First-principles data

Task: estimate the r2SCAN ΔSCF on r2SCAN+rVV10 geometries result for a surface O atom (bonded to H and Si, and to Hf of the adsorbate; level with the adsorbate-free surface's top heavy atom) beside the adsorbed product of the step O-Hf(OiPr)3* + H2O → O-Hf(OH)(OiPr)2* + iPrOH (earlier: Hf(OiPr)4 monomer binds at O-H and loses OiPr as iPrOH) on silanol-terminated SiO2 (α-cristobalite, (101) face) with 4.9 single ≡Si–OH sites per nm² (areal coverage of 0.61 per square nanometer) (remark: its lab check passed, but had no case like this; the product may have lower forms).
Answer: oxygen 1s ionisation energy referred to the adsorbate-free surface's vacuum level after calibration against a single measured line 539.42 eV, O 1s core-level shift with respect to the substrate line 1.44 eV, ΔBE_initial(O 1s) vs. substrate peak 1.21 eV and final-state contribution to the O 1s core-level shift relative to the substrate peak 0.23 eV